Simulation summary

r2SCAN predicts that La2Rh4PtSn3 (P-4m2) has a nearest neighbours (Rh–Sn) of 2.59 Å, a nearest neighbours (Rh–Pt) of 2.70 Å and a nearest neighbours (La–Rh) of 3.24 Å. r2SCAN gives Sr2Ag2Ge (C2/m) a states at the Fermi level of 0.53 per eV per atom. r2SCAN+rVV10 gives tetragonal Cs2RbSn2Br7 (I4/mmm, no. 139) a nearest neighbours (Sn–Br) of 2.88 Å, a nearest neighbours (Cs–Br) of 3.54 Å and a nearest neighbours (Rb–Br) of 3.98 Å. r2SCAN predicts that hexagonal LaIn3 (P6_3/mmc, no. 194) has a nearest neighbours (In–In) of 3.13 Å and a nearest neighbours (La–In) of 3.37 Å. r2SCAN+rVV10 shifted to the HSE06 gap gives monoclinic RbCd2ScBr8 (C2/m, no. 12) a refractive index at long wavelengths of 1.87, an electronic permittivity of 3.51, a refractive index at 589 nm of 1.93, a birefringence at long wavelengths of 0.052, a birefringence at 589 nm of 0.054 and a Abbe number of 21. r2SCAN predicts that LaNiGa (Pnma) has an absorption of a small sphere in water (400 to 700 nm) of 14 μm²/μm³ and an absorption of a small sphere in water (700 to 1350 nm) of 5.8 μm²/μm³. r2SCAN + SOC predicts that tetragonal TlPdPS4 (I4/mcm, no. 140) has a valence spin splitting of 0.00 meV, a valence spin splitting coefficient α of 0.00 eV Å, a conduction spin splitting of 0.00 meV and a conduction spin splitting coefficient α of 0.00 eV Å. r2SCAN gives cubic Gd3ZnO (Pm-3m, no. 221) an energy of formation of -1.31 eV/atom. r2SCAN gives BaMgPt2Si2 (P-3m1) a reflectance (450 nm) of 37 %, a reflectance (550 nm) of 50 %, a reflectance (633 nm) of 59 % and a reflectance (650 nm) of 60 %. r2SCAN+rVV10 gives trigonal Mg2GeBr6 (P-31m, no. 162) a distance to the next valence band of 1.34 eV. r2SCAN+rVV10 gives monoclinic La6As3P2Se (C2/m, no. 12) a states at the Fermi level per eV per atom of its element (La 5d) of 0.30, a states at the Fermi level per eV per atom of its element (La 4f) of 0.036, a states at the Fermi level per eV per atom of its element (As 4s) of 0.001, a states at the Fermi level per eV per atom of its element (As 4p) of 0.054, a states at the Fermi level per eV per atom of its element (P 3p) of 0.051 and a states at the Fermi level per eV per atom of its element (Se 4p) of 0.033. r2SCAN+rVV10 predicts that rhombohedral ZnTiF6·6H2O (R-3, no. 148) has an elastic constant (C11) of 22.1 GPa, an elastic constant (C12) of 7.6 GPa, an elastic constant (C13) of -5.0 GPa, an elastic constant (C33) of 34.2 GPa, an elastic constant (C44) of 9.1 GPa and an elastic constant (C14) of -3.0 GPa. r2SCAN+rVV10 predicts that cubic NaCe3Se4 (Pm-3m, no. 221) has a mean Bader basin volume (Na) of 9.2 Å³, a mean Bader basin volume (Ce) of 22.2 Å³ and a mean Bader basin volume (Se) of 34.9 Å³. r2SCAN+rVV10 shifted to the HSE06 gap predicts that hexagonal Na5AgAs2 (P6_3/mmc, no. 194) has a refractive index at 589 nm (across c) of 2.77 and a refractive index at 589 nm (along c) of 4.73. r2SCAN gives orthorhombic La3MgIr2 (Ibam, no. 72) a width of hyperbolic range of 0.00 eV and a mean interband ε2 from 800 to 2500 nm of 37. r2SCAN + SOC gives trigonal NaInZrBr6 (P-31c, no. 163) a r2SCAN gap with the coupling of 1.61 eV.